DFT results

crystal; symmetry; case; theory; result
Ag3NbS3Se; R3m; -; PET-OMat-S (machine-learned potential); "G_H 11.98 GPa; modulus of elasticity (Hill average) 30.76 GPa; elastic stiffness coefficient c11 39.06 GPa; elastic stiffness coefficient c12 14.52 GPa; elastic stiffness coefficient c13 18.22 GPa; elastic stiffness coefficient c33 33.58 GPa"
orthorhombic Ag12CuAu; Cmmm; -0.5% uniaxial strain along [100]; GGA-PBEsol; density of states within about 0.4 eV of the Fermi energy 0.265 states/eV per atom
orthorhombic PbGe2Si5; Pmm2; -; LDA; E_f 0.16 eV/atom
tetragonal BaAg2GeSi; I4mm; -; r²SCAN-L; calculated energy band gap 0.00 eV